DFT results

Within PBEsol, monoclinic Al2 O7 Si2 (C2/m, No. 12) (remark: without LO-TO splitting) is found to have a top zone-centre optical mode of 1216 1/cm. cubic intermetallic Pt7Ag (Fm-3m, No. 225) (constrained to the Pt7Ni lattice) was studied in PBEsol, where its lowest Γ-point phonon frequency excluding acoustic modes (imaginary reported as negative) equals 99.00 1/cm. Within r2SCAN+D3(BJ)-ATM+SOC, TaVMo2 (C2/m) is found to have a heat of formation of -0.07 eV atom⁻¹. Within HSE06, tetragonal Ca3PtO4 (calcium platinum oxide) (I4/mmm, No. 139) is found to have a computed minimum direct energy gap of 3.961 eV. Within DD-r2SCANH, CaIn2TiO6 (R3) (at 3 GPa) is found to have a computed minimum direct energy gap of 5.354 eV. trigonal Cs2CaMnBr6 (cesium calcium manganese bromide) (P-3m1, No. 164) was studied in HSE06, where its net spin moment equals 0.50 μB per atom. orthorhombic MgP2 (magnesium phosphide) (Pna21, No. 33) was studied in PBEsol (remark: without LO-TO splitting), where its top zone-centre optical mode equals 463 1/cm. Within B3LYP, stannite-type CuMn2InSe4 ((001) biaxial strain, ε = -2.25%) is found to have a computed band gap E_g of 2.10 eV.